DFT results

When silver indium aluminum selenide (Ag₃InAl₂Se₆) (space group I4̄, no. 82) is calculated with r²SCAN+rVV10 shifted to the HSE06 gap, the calculated absorption edge offset above Eg is 0.15 eV, the direct absorption onset at α = 10 μm⁻¹ is 3.08 eV, the direct absorption coefficient at 589 nm is 2.9 per μm and the ideal solar cell efficiency for a 0.5 μm thick absorber with direct absorption only is 23.0 %. We ran r²SCAN+rVV10 on Zr2SiAsSe2 (space group P-4m2) and found that its bare plasma frequency ωpl is 4.02 eV, its root-mean-square Fermi velocity is 5.90 ×10⁵ m/s, its ρλ is 21.0 ×10⁻¹⁶ Ω m², its minimum plasma frequency is 1.66 eV, its Drude plasma energy (maximum over directions) is 4.78 eV and its product of resistivity and electron mean free path along the most favourable axis is 15.7 ×10⁻¹⁶ Ω m².